HSE06 hybrid DFT run on triclinic C14H24F4N4Ti (P-1) finished: computed band-gap energy = 3.51 eV
HSE06 hybrid DFT run on orthorhombic AlBa4Ir2O10 (Cmc21) finished: computed band-gap energy = 1.18 eV